Calculated properties

Crystal & Symmetry & Case & Method & Result \\
\hline
Sc$_2$S$_2$Se & R-3m, No. 166 & - & rev-vdW-DF2 & minimum optical phonon frequency ω$_{min}$ at the Γ point (imaginary modes negative) 84.71 cm^-1 \\
Lu$_3$CuO$_6$ & P-1, No. 2 & ε_[010] = +3%, uniaxial & MACE-MPA-0 (machine-learned potential) & strain energy E$_s$ 9.125 meV/atom; uniaxial stress (tension positive) 7.936 GPa \\